When C_O-Cl_O in monoclinic ZrO2 (charge -1, on the O site with 4 Zr at 2.15 to 2.27 Å and the O site with 3 Zr at 2.05 to 2.16 Å) is calculated with r2SCAN, the net atomic charge from Bader analysis for one Zr atom 1.8 Å from the center of the defect is 2.45 e, the net atomic charge from Bader analysis for one Zr atom 1.9 Å from the center of the defect is 2.45 e, the net atomic charge from Bader analysis for one O atom 2.7 Å from the center of the defect is -1.30 e, the net atomic charge from Bader analysis for one O atom 2.8 Å from the center of the defect is -1.35 e, the net atomic charge from Bader analysis for one O atom 3.0 Å from the center of the defect is -1.36 e and the mean Bader charge per atom for 2 Zr atoms lying 3.1 Å from the defect center is 2.52 e. When chain-C6 adsorbed on Al/Co-terminated CoAl(110) (chain-C6: a chain of bare carbon atoms) is calculated with RPBE//rev-vdW-DF2 (remark: the same calculation in rev-vdW-DF2 missed its lab check), the ΔEf [CH4(g)/H2(g) reference] is 11.52 eV. We ran vdW-DF2 on O3 adsorbed on a bare CoSi2(111) slab with a Si-Co-Si surface trilayer (coverage 0.91 per nm², reacted: split into 2 × O (on Si) and O (on Co and Si), 2 O-O bonds opened) (remark: not checked against measurements; other products may be lower) and found that its reactive adsorption energy from the gas (negative if exothermic) is -11.07 eV. We ran HISS on the point defect Sb_Al in α-Al2O3 (net spin 1 μB at charge -1 and 0 μB at charge -2) (remark: such values missed their lab check) and found that its PL band width W(0 K) for hole capture by the -2 state is 0.69 eV. When Sr on Pb's site in PbZrO3 in Pbam (on the 4h site with 8 O neighbours at a mean 2.73 Å, in the growth that favours it most, with chemical potentials relative to the elements of -5.67 eV for Sr and -1.39 eV for Pb) is calculated with r2SCAN with HSE06 band edges (remark: not checked against measurements), the defect formation energy of the 0 charge state for EF at the valence band edge is -0.09 eV, the defect formation energy of the -1 charge state for EF at the valence band edge is 4.06 eV, the defect formation energy of the -2 charge state for EF at the valence band edge is 7.52 eV and the formation energy ΔEf with the Fermi level at the center of the bandgap is -0.09 eV. When the reaction 1/2 O2(g) → O(surface) on 1L-MoS2 after adsorption of 5.7 O/nm² (1.40 nm² cell) is calculated with RPBE//r2SCAN+rVV10 (remark: not checked against measurements; a rebuilt layer, which a real surface needn't reach), the mean energy change of the reaction on going from zero to this coverage is -0.76 eV and the mean energy of reaction for raising the coverage from 2.9 per nm² to this value is -1.28 eV. We ran CCSD(T)//ωB97X-D3(BJ) on the ionizing electron–molecule collision e + Ca(O2CH) → O2CH + Ca⁺ + 2e in the gas phase (remark: not checked against measurements) and found that its thermochemical reaction threshold ΔE(0 K) is 10.96 eV. When an O atom (bonded to H and C; donating an H bond to O) of intact adsorbed EtCOOH on O(2×2)/Ru(0001) surface with hcp-site O at 1/4 ML coverage (coverage 0.99 per nm²) is calculated with r2SCAN ΔSCF on r2SCAN+rVV10 geometries (remark: not checked against measurements), the core-level O 1s binding-energy shift (relative to O bonded to H and C in gaseous EtCOOH, after adding the adsorbate-free surface's work function) is -1.51 eV, the initial-state part of the O 1s shift (relative to O bonded to H and C in gaseous EtCOOH, after adding the adsorbate-free surface's work function) is 1.04 eV and the final-state (screening) part of the O 1s shift (relative to O bonded to H and C in gaseous EtCOOH, after adding the adsorbate-free surface's work function) is -2.55 eV. When one Na atom on unsupported monolayer h-BN with one missing N atom (where it lands from above) is calculated with r2SCAN+rVV10 (remark: this method missed its lab check), the out-of-plane position relative to the sheet centre plane is 2.30 angstrom. When the gas-phase ion-pair formation e⁻ + IrCp(CO)(CNMe) → IrCp(CO)⁺ + CNMe⁻ (as loosely held pieces) + e⁻ (CNMe: methyl isocyanide) is calculated with ωB97M-V//ωB97X-D3(BJ) (remark: not checked against measurements; far from the other functionals), the thermochemical reaction threshold ΔE(0 K) is 9.96 eV. We ran r2SCAN + a Boltzmann size-effect model on cubic MgCu2 in Fd-3m, cubic ((111) top surface, current along [10-1], single crystal with fully diffuse surfaces) (remark: not checked against measurements; its bulk resistivity comes from a calculation that missed its lab check) and found that its thin-film resistivity at 295 K and 5 nm thickness is 9.68 μΩ-cm, its thin-film resistivity at 295 K and 10 nm thickness is 7.33 μΩ-cm and its thin-film resistivity at 295 K and 20 nm thickness is 6.00 μΩ-cm. We ran binary-encounter-Bethe (BEB) theory on Hartree-Fock orbitals with an ωB97M-V threshold on gaseous TaCl(OH) (name: chloro(hydroxo)tantalum) (remark: not checked against measurements; Hartree-Fock's electronic state may differ from DFT's; a ground state's spin is unsure) and found that its total electron impact ionisation cross-section at 50 eV is 9.92 Å², its total electron impact ionisation cross-section at 70 eV is 10.3 Å², its total electron impact ionisation cross-section at 100 eV is 9.88 Å², its total electron impact ionisation cross-section at 200 eV is 7.78 Å², its total electron impact ionisation cross-section at 500 eV is 4.56 Å² and its total electron impact ionisation cross-section at 1000 eV is 2.77 Å². When the gas-phase protolysis Ru(C2H5)Cp(CO)2 + CH3OH → Ru(C2H5)(CH3O)(CO)2 + CpH is calculated with transition-state theory with Eckart tunneling on ωB97M-V//ωB97X-D3(BJ) (remark: this method missed its lab check on rates; part of the path wasn't followed, so the barrier may be higher), the common logarithm of the high-pressure limiting rate coefficient in cm³ molecule⁻¹ s⁻¹ at 100 °C is -34.7, the common logarithm of the high-pressure limiting rate coefficient in cm³ molecule⁻¹ s⁻¹ at 200 °C is -30.4, the common logarithm of the high-pressure limiting rate coefficient in cm³ molecule⁻¹ s⁻¹ at 300 °C is -27.7 and the common logarithm of the high-pressure limiting rate coefficient in cm³ molecule⁻¹ s⁻¹ at 400 °C is -25.7. We ran HISS on a single water molecule introduced into a-Ga2O3 (remaining whole or reacting to form two -OH groups) (at a site beside a void where it rests at charge 0 as two hydroxyls, with O bonded to Ga at 1.88 Å, Ga at 1.95 Å, and O bonded to Ga at 1.99 Å, Ga at 2.03 Å) (remark: a learned potential made the glass; not checked against measurements, and a related check on crystals missed; one site in one model; includes a lasting rearrangement of the glass) and found that its energy difference ΔE (two hydroxyls minus intact molecule) is -0.45 eV. We ran CCSD(T)//ωB97X-D3(BJ) on the vapor-phase elimination of atomic Cl from NCl2 to give NCl (remark: not checked against measurements) and found that its BDE(0 K) is 1.88 eV. When a Si dangling bond (backed by two N and one O) with added OH near the interface of Si2N2O on Si(001) (3.5 Å into the amorphous Si2N2O from interface 1) is calculated with HSE06 (remark: one site in one model; shallow levels aren't counted; a lower structure may be missing), the defect charge stable across the Si bandgap is 0.00 e.